Experiment gives Sn3N4 (γ, spinel, Fd-3m) a bulk modulus of 149 GPa (equation of state). DFT (PBEsol) gives beta-tin(IV) nitride (space group P6<sub>3</sub>/m) a bulk modulus of 117 GPa.